Computed values

Q: What does r2SCAN give for the (011) surface of Co3B in Pnma?
A: The E_surf is 2.7 J m-2.

Q: What does r2SCAN+rVV10 give for a (010)-oriented surface of SiC₆As₂H₁₈Cl₄ in P2₁/c, #14?
A: The E_surf is 0.1 J m-2.

Q: What does PBEsol give for a (101̄0)-oriented surface of Cu₂Ni₃La in P6/mmm, #191 (no spin)?
A: The E_surf is 1.8 J m-2.

Q: What does r2SCAN give for the (10-11) surface of Rh3Sb2 in P-6m2?
A: The E_surf is 1.2 J m-2.

Task: estimate the r2SCAN+rVV10 result for a (010)-oriented surface of InAgS₂ in Pna2₁, #33.
Answer: E_surf 0.5 J m-2

Task: estimate the r2SCAN result for a (401)-oriented surface of Pd₃Mn₂ in Cmmm, #65.
Answer: E_surf 1.8 J m-2

Q: What does r2SCAN give for a (112̄0)-oriented surface of Ga₂ZnSc₃ in P3̄m1, #164?
A: The E_surf is 1.4 J m-2.

Q: What does r2SCAN+rVV10 give for a (013)-oriented surface of SnCdGeAsP in P1, #1?
A: The E_surf is 0.8 J m-2.

Task: estimate the r2SCAN result for a (11̄0)-oriented surface of VAl₆Lu₁₇O₃₆ in P1, #1 (remark: may be polar).
Answer: E_surf 1.6 J m-2

Task: estimate the r2SCAN result for the (01-12) surface of Th2PdZn16 in R3m.
Answer: E_surf 1.3 J m-2

Task: estimate the r2SCAN result for a (191)-oriented surface of Ga₁₃Nb₅ in Cmmm, #65.
Answer: E_surf 1.6 J m-2

Task: estimate the r2SCAN result for a (112̄0)-oriented surface of Fe₂Tc₃Si₃ in P6₃/mcm, #193.
Answer: E_surf 2.6 J m-2

Q: What does r2SCAN give for a (112̄0)-oriented surface of Al₃Pd₂Y in P6/mmm, #191?
A: The E_surf is 1.6 J m-2.

Task: estimate the r2SCAN result for the (10-10) surface of Ga4SnC4 in P63mc.
Answer: E_surf 1.3 J m-2

Q: What does r2SCAN give for the (10-1) surface of AgInMo2O8 in C2?
A: The E_surf is 0.9 J m-2.

Task: estimate the r2SCAN+rVV10 result for the (111) surface of AgPtAsS2 in Cmc21.
Answer: E_surf 0.9 J m-2